{"compound": "Ba₄PbAt₄", "space_group": "C2/m", "method": "DFT (PBEsol)", "volume per atom [A^3/atom]": 50}
{"compound": "AgSn₂As₃", "space_group": "Cc", "method": "DFT (PBEsol)", "volume per atom [A^3/atom]": 27}
{"compound": "PtSSe", "space_group": "Pm", "method": "r2SCAN+D3(BJ)", "volume per atom [A^3/atom]": 20}
{"compound": "KRbTiBrCl₅", "space_group": "Imm2", "method": "SOGGA", "volume per atom [A^3/atom]": 27}